Calculated properties

compound  system  functional  remark  distance along the interface normal from the film's last cations to the 1st electrode layer [Å]  Δz_buckling (first electrode layer) [Å]  electrode Bader charge (half nearest the interface) [e/nm²]  average Bader charge of the film's outermost O atoms [e]  height of the film's outermost O atom relative to its last cation plane [Å]
zero-bias MIM junction of FE Hf₀.₅Zr₀.₅O₂(001) (Pca2_1) with W(110) on both sides  8 cation planes thick, ordered alloy, bcc W strained to fit the film, abrupt single-domain model, polarization counted from cubic fluorite, with W in place of all the outermost cations and 1 O added for each outermost cation at its top interface, polarized toward the top interface, at the interface that the polarization points away from  r2SCAN+rVV10  not checked against measurements  2.79  0.23  3.21  -1.26  1.47